CaPd2Ge2 (I4/mmm), As substituting for Ge, 1 in 10 by SevenNet-0 (machine-learned potential) -> substitution energy E_sub -0.25 eV
rock-salt SrSe, S_Se, 1 out of 16 by DFT-LDA -> substitution energy E_sub -0.35 eV
monoclinic Sn2CGe (#8), B_Sn (next to 1 C), 1 out of 18 by SevenNet-l3i5 (machine-learned potential) -> substitution energy E_sub -0.25 eV
rhombohedral SnSiC2 (#160), Pb_Si, 1 out of 7 by vdW-DF-C09 (remark: doubtful: it includes the strain energy of another functional's geometry) -> substitution energy E_sub 2.79 eV
Mo3ReS8 (Pmm2), Se substituting for S (site 1 of 4), 1 in 16 by PET-OMAD-S (machine-learned potential) (remark: doubtful: it includes the strain energy of another functional's geometry) -> substitution energy E_sub 0.47 eV
CaF2-type CoSi2, Cu_Co, 1 out of 8 by r2SCAN meta-GGA -> substitution energy E_sub 1.20 eV
rhombohedral zirconium tungsten carbide (ZrWC2) (#166), Nb_Zr, 1 out of 7 by MACE-MPA-0 (machine-learned potential) -> substitution energy E_sub 0.96 eV
Cu2ZnSnS4 (I-42m), Al substituting for Sn, 1 in 4 by r2SCAN meta-GGA -> substitution energy E_sub -1.89 eV
orthorhombic KHg2 intermetallic (#74), Sr_K, 1 out of 8 by optB88-vdW (remark: doubtful: it includes the strain energy of another functional's geometry) -> substitution energy E_sub -0.68 eV
SnPtS2Se2 (P3m1), Bi substituting for Se (site 1 of 2), 1 in 8 by rev-vdW-DF2 (remark: doubtful) -> substitution energy E_sub 1.03 eV
monoclinic yttrium scandium nitride (YSc2N3) (#12), Cd_Sc (site 1 of 3), 1 out of 8 by revPBE (remark: doubtful: it includes the strain energy of another functional's geometry) -> substitution energy E_sub 5.78 eV
ilmenite BiNaO3 (#148), Li_Na, 1 out of 6 by MACE-MPA-0 (machine-learned potential) -> substitution energy E_sub -0.03 eV